First-principles data

powellite (MoCaO4) by GLLB-SC (remark: doubtful) => hole mass (harmonic mean over directions) 2.375 m_e
TiN (Fm-3m), constrained to the TiC lattice by r2SCAN meta-GGA => electron-phonon coupling constant λ 0.985, electrons' mean free path at 300 K 2.537 nm